Computed values

DFT-PBEsol predicts that the ThNiIn (10-10) surface (P-62m) (12.5 Å film) has a density of states within about 0.2 eV of the Fermi level of 0.734 states/eV per atom.
DFT-PBEsol predicts that CdI2-type iron(II) bromide has a density of states within about 0.2 eV of the Fermi level of 0.940 states/eV per atom, a mean Fermi velocity of 1.220 10⁵ m/s, a spin polarisation near the Fermi level of -100 % and a largest spin moment on one atom of 3.544 μB. Experiment gives FeBr2 (P-3m1) an ordered moment of 4.4 μB (hexagonal, for Fe, neutron diffraction).
DFT-PBE predicts that the WMoC (100) surface (I-4m2) (4.3 Å film) has a density of states within about 0.2 eV of the Fermi level of 0.565 states/eV per atom.
r²SCAN+rVV10 gives the (10-11) surface of Ni3S2 (R32) (4.1 Å film) a density of states within about 0.2 eV of the Fermi level of 0.730 states/eV per atom.
DFT-PBEsol predicts that the hexagonal molybdenum phosphide (11-20) surface (9.7 Å film) has a density of states within about 0.2 eV of the Fermi level of 0.898 states/eV per atom.
PBEsol+D3(BJ) predicts that the ordered Ba0.5Ca0.5 (110) surface (Pm-3m) (19.6 Å film) has a density of states within about 0.2 eV of the Fermi level of 1.662 states/eV per atom.
DFT-PBE gives the (11-20) surface of L11 PtCu (R-3m) (9.6 Å film) a density of states within about 0.2 eV of the Fermi level of 0.588 states/eV per atom.
PBE+D3(BJ) predicts that the ordered GaTe0.5Se0.5 (11-20) surface (R-3m) (7.9 Å film) (remark: doubtful) has a density of states within about 0.2 eV of the Fermi level of 0.452 states/eV per atom.
DFT-PBEsol gives the C54-titanium disilicide (001) surface (4.3 Å film) a density of states within about 0.2 eV of the Fermi level of 0.788 states/eV per atom.
DFT-PBEsol gives the (010) surface of PdNi2 (Immm) (3.5 Å film) a density of states within about 0.2 eV of the Fermi level of 1.756 states/eV per atom, a spin polarisation near the Fermi level of -75.84 % and a largest spin moment on one atom of 0.821 μB.
DFT-PBE predicts that the (11-20) surface of Si2CGe (P3m1) (5.2 Å film) (remark: doubtful) has a density of states within about 0.2 eV of the Fermi level of 0.147 states/eV per atom.
DFT-PBEsol gives the ordered CdS0.5Se0.5 (110) surface (P4/mmm) (8.3 Å film) a density of states within about 0.2 eV of the Fermi level of 0.132 states/eV per atom.
DFT-PBEsol predicts that the TiSnSe (11-20) surface (P3m1) (5.0 Å film) has a density of states within about 0.2 eV of the Fermi level of 0.942 states/eV per atom.
DFT-PBEsol predicts that the ordered In0.5Ga0.5Sb (010) surface (Cm) (8.6 Å film) (remark: doubtful) has a density of states within about 0.2 eV of the Fermi level of 0.343 states/eV per atom.
PBE+D3(BJ) predicts that Ag2CuIn (I-4m2) has a density of states within about 0.2 eV of the Fermi level of 0.288 states/eV per atom and a mean Fermi velocity of 12.45 10⁵ m/s.
DFT-PBE gives the TaW2 (001) surface (Fmmm) (6.8 Å film) a density of states within about 0.2 eV of the Fermi level of 0.880 states/eV per atom.
DFT-PBE predicts that the NaCl-type indium monotelluride (001) surface (6.3 Å film) has a density of states within about 0.2 eV of the Fermi level of 0.389 states/eV per atom.
DFT-PBE gives the (010) face of NiGe (nickel germanide) (Pmmn) (8.4 Å film) a density of states within about 0.2 eV of the Fermi level of 0.356 states/eV per atom.
DFT-r2SCAN predicts that a two-dimensional crystal of Ge2Si (I4/mmm) (2 layers) (remark: doubtful) has a density of states within about 0.2 eV of the Fermi level of 0.337 states/eV per atom.
DFT (LDA) predicts that CrMnTe2 (P-3m1) has a density of states within about 0.2 eV of the Fermi level of 0.616 states/eV per atom, a mean Fermi velocity of 3.578 10⁵ m/s, a spin polarisation near the Fermi level of 6.37 % and a largest spin moment on one atom of 4.029 μB.
DFT-PBEsol gives the Cr3Te2Se (11-20) surface (P-6m2) (5.7 Å film) a density of states within about 0.2 eV of the Fermi level of 0.418 states/eV per atom, a spin polarisation near the Fermi level of 70.75 % and a largest spin moment on one atom of 3.819 μB.
DFT-r2SCAN predicts that the (010) surface of PdNiSi2 (Pmn21) (10.7 Å film) has a density of states within about 0.2 eV of the Fermi level of 0.296 states/eV per atom.
DFT-r2SCAN gives ordered Ti0.5Zr0.5N (P4/mmm) a density of states within about 0.2 eV of the Fermi level of 0.411 states/eV per atom and a mean Fermi velocity of 7.424 10⁵ m/s.
DFT-PBE gives the (001) surface of bcc Fe (Im-3m) (11.2 Å film) a density of states within about 0.2 eV of the Fermi level of 1.279 states/eV per atom, a spin polarisation near the Fermi level of -7.52 % and a largest spin moment on one atom of 2.826 μB.